Computed values

r2SCAN meta-GGA run on CoS in P-3m1, Bi substituting for Co, 1 in 18 finished: cell length a = 3.536 Å, c-axis length = 5.313 Å, average of the 8 shortest interatomic distances from the doping site = 2.722 Å, relative change in volume per atom = 16.74 %
r2SCAN meta-GGA run on Y-Pt-Ga compound YPt6Ga in P4/mmm, no. 123 finished: cell length a = 4.036 Å, c-axis length = 7.897 Å
r2SCAN meta-GGA run on calcium lead tin oxide (CaPbSn2O6) in P4/mmm, no. 123 finished: cell length a = 4.051 Å, c-axis length = 8.105 Å, calculated density = 7.248 g cm⁻³, mean NN distance = 2.185 Å, mean Ca–neighbor distance (12 nearest neighbors) = 2.833 Å
r2SCAN meta-GGA run on barium platinum silicide (BaPtSi3) in I4mm, no. 107, Pd_Pt, sublattice concentration 1/5 finished: cell length a = 4.428 Å, c-axis length = 10.09 Å, average of the 5 shortest interatomic distances from the doping site = 2.523 Å, relative change in volume per atom = 0.256 %